First-principles data

LDA run on AsP3 (R3, No. 146) finished: volume per atom = 19.0 A^3/atom